Simulation summary

triclinic Cr1 O6 V2 (space group #2) was studied in r²SCAN+U, where its zz component of the Cr electric-field-gradient tensor in its principal axis system equals 3.27 ×10²¹ V/m², its (Vxx − Vyy)/Vzz at the Cr site equals 0.74 and its magnitude of the Cr quadrupole coupling constant equals 11.8 MHz.